Task: estimate the transition-state theory on HSE06-D3(BJ)//r2SCAN+rVV10 result for the etch step (*O)2Si(OH)2 + FNO(g) → (*O)2SiF(OH) + OH(NO)(g) (FNO replacing OH) on hydroxylated (0001) surface of α-quartz SiO2 with 9.7 geminal silanol groups nm⁻² (surface unit cell of 1.44 nm²) (remark: r2SCAN+rVV10 missed its lab check on barriers; a lower path may exist).
Answer: log10 r (r in s⁻¹ per free site) from the gas phase at 1 Torr, 25 °C -7.9, log10 r (r in s⁻¹ per free site) from the gas phase at 1 Torr, 250 °C -4.3, log10 r (r in s⁻¹ per free site) from the gas phase at 1 Torr, 600 °C -2.2, log10 of the kinetic constant in s⁻¹ for the adsorbed molecule passing over the barrier at 25 °C -0.1 and log10 of the kinetic constant in s⁻¹ for the adsorbed molecule passing over the barrier at 250 °C 4.4

Q: What does transition-state theory on RPBE//r2SCAN+rVV10 give for the reaction H2(g) + Cl* → H* + HCl(g) (exchange with a surface group; the two bonds swap partners) at a surface Si atom on Cl/Si(001)-(2×1) with ε∥ = +3.0% (surface cell area 2.51 nm²) (remark: not checked against measurements)?
A: The log10 r (r in s⁻¹ per free site), from the gas phase at 1 Torr and 400 °C is -12.6, the log10 r (r in s⁻¹ per free site), from the gas phase at 1 Torr and 600 °C is -8.8, the log10 r (r in s⁻¹ per free site), from the gas phase at 1 Torr and 800 °C is -6.3 and the log10 r (r in s⁻¹ per free site), from the gas phase at 1 Torr and 1000 °C is -4.6.

Q: What does transition-state theory on r2SCAN+rVV10 give for the reaction Ge2H6(g) → GeH3* + GeH3* (dissociative adsorption; GeH3 goes to the Ge atom and GeH3 to the Si atom) at two neighbouring rebonded atoms at a step's foot (bare Si and bare Ge) on Si(001)-(2×1):H surface with SB steps of the rebonded type, bare only at the reaction site (surface cell area 4.73 nm²) (remark: this method missed its lab check on barriers)?
A: The log10 r (r in s⁻¹ per free site), from the gas phase at 1 Torr and 400 °C is 1.7, the log10 r (r in s⁻¹ per free site), from the gas phase at 1 Torr and 600 °C is 1.7, the log10 r (r in s⁻¹ per free site), from the gas phase at 1 Torr and 800 °C is 1.8, the log10 r (r in s⁻¹ per free site), from the gas phase at 1 Torr and 1000 °C is 1.8, the log10[k(400 °C)/s⁻¹], starting from the adsorbed state is 8.4 and the log10[k(600 °C)/s⁻¹], starting from the adsorbed state is 9.3.